Calculated properties

amorphous SiO₂ surface with 4.1 OH nm⁻², etch step (*O)2SiF2 + HF(g) → (*O)SiF3 + *OH (HF breaking the Si-O back bond, with a neighbouring group of the surface as the proton's relay; once the site has reacted with 1 HF), starting geometry around one Si atom: Si-F bonds of 1.57 and 1.57 Å, Si-O bonds of 1.61 and 1.61 Å, in a cell of 1.45 nm²; r2SCAN+rVV10 (remark: one patch of a glass that a learned potential made; one site of one small amorphous model; the surface is metastable, as it has a lower form); Si-F distance at the transition state (a bond that the reaction forms): 1.70 Å; O-H distance at the transition state (a bond that the reaction forms, shorter of two): 0.97 Å; O-H distance at the transition state (a bond that the reaction forms, longer of two): 1.94 Å; F-H distance at the transition state (a bond that the reaction breaks): 2.15 Å; O-H distance at the transition state (a bond that the reaction breaks): 2.14 Å; Si-O distance at the transition state (a bond that the reaction breaks): 1.71 Å
Si₀.₅Ge₀.₅(100)(2×1) with two H per dimer (one on each atom), etch step (*Si)SiF3 + HF(g) → *SiH + SiF4(g) (HF breaking the last Si-Si back bond; once the site has reacted with 2 HF), 1.22 nm² cell, at the silicon atom that initially has bonds of 1.58, 1.59 and 1.59 Å to fluorine and 2.33 Å to silicon and loses the 2.33 Å bond; r2SCAN+rVV10 (remark: one random arrangement of the alloy); Si-F distance at the transition state (a bond that the reaction forms): 1.90 Å; Si-H distance at the transition state (a bond that the reaction forms): 1.84 Å; F-H distance at the transition state (a bond that the reaction breaks): 1.18 Å; Si-Si distance at the transition state (a bond that the reaction breaks): 2.54 Å; lower bound on the transition state's imaginary frequency: 989 cm-1
Si(100) 2×1 with both atoms of every dimer bearing one F, etch step (*Ge)2(*SiF)SiF + HF(g) → (*Ge)2SiF2 + *SiHF (HF breaking the Si-Si dimer bond; Ge in place of two of the site's Si neighbours), surface unit cell of 1.18 nm²; r2SCAN+rVV10; Si-F distance at the transition state (a bond that the reaction forms): 1.96 Å; Si-H distance at the transition state (a bond that the reaction forms): 2.10 Å; F-H distance at the transition state (a bond that the reaction breaks): 1.01 Å; Si-Si distance at the transition state (a bond that the reaction breaks): 2.96 Å; lower bound on the transition state's imaginary frequency: 386 cm-1
β-Si₃N₄(0001) with NH₂ and NH coverages of 6.0 and 6.0 nm⁻², etch step (*N)2SiF2 + COF2(g) → (*N)SiF3 + *N(COF) (COF2 breaking the Si-N back bond; once the site has reacted with 1 HF; the site also has a dative bond to *NH2), 1.50 nm² supercell; r2SCAN+rVV10; Si-F distance at the transition state (a bond that the reaction forms): 2.44 Å; N-C distance at the transition state (a bond that the reaction forms): 1.79 Å; F-C distance at the transition state (a bond that the reaction breaks): 1.43 Å; Si-N distance at the transition state (a bond that the reaction breaks): 1.99 Å